Computed values

We ran r2SCAN+rVV10 on BaCe2CuSe5 [I4/mcm] and found that its main component Vzz of the EFG tensor at Ba is -2.31 ×10²¹ V/m², its quadrupole asymmetry parameter for barium is 0.01, its size of the Ba NMR quadrupolar coupling CQ is 13.2 MHz, its highest NQR transition frequency for Ba is 6.59 MHz, its main component Vzz of the EFG tensor at Cu is -1.30 ×10²¹ V/m² and its quadrupole asymmetry parameter for copper is 0.08.
When Ac5O4(SeO3)2Cl3 [C2/m] is calculated with r²SCAN, the main component Vzz of the EFG tensor at Se is -36.3 ×10²¹ V/m² and the quadrupole asymmetry parameter for selenium is 0.10.